Computed values

Task: estimate the PBE result for the (10-10) surface of ZrTiN2 (space group R-3m) (4.5 Å film).
Answer: specific surface energy 2.54 J/m^2

Q: What does PBEsol give for MgHg3ZnTe5 (space group Imm2)?
A: The B_0 is 42 GPa.

Q: What does r2SCAN give for FeCoNi4B6 (space group Cm)?
A: The total magnetic moment per atom is 0.11 μB/atom.

Task: estimate the AM05 result for a neutral O vacancy (next to 1 Nb and 2 V) in NbVO5 (space group P1) (28-atom cell).
Answer: net spin magnetic moment per cell 2 Bohr magnetons and largest local spin magnetic moment μ_spin 0.528 Bohr magnetons

Task: estimate the LDA result for the (100) surface of Ru5Si3 (space group Pbam) (7.8 Å film).
Answer: specific surface energy 2.89 J/m^2

Task: estimate the EAM (force field) result for Ti2Mo5 (space group C2/m).
Answer: volume per atom 16.1 Å³/atom

Task: estimate the r2SCAN+rVV10 result for a two-dimensional structure of TaWS4 (space group Cm) (2 layers).
Answer: density of states within about 0.2 eV of the Fermi energy 0.174 states/eV per atom

Q: What does HSE06@PBE give for the (100) surface plane of β-Ga2O3 (space group C2/m) (17.9 Å film)?
A: The theoretical E_g^dir is 3.947 eV.
Experimentally, bulk Ga2O3 (β, C2/m) has a smallest direct gap of 4.9 eV (ARPES).